Calculated properties

B₃₄O₉S₂₈ (P1); r²SCAN+rVV10; D_calc: 2.40 g/cm^3; formation energy with respect to competing phases: 23 meV atom⁻¹; cohesive energy: 5.50 eV/atom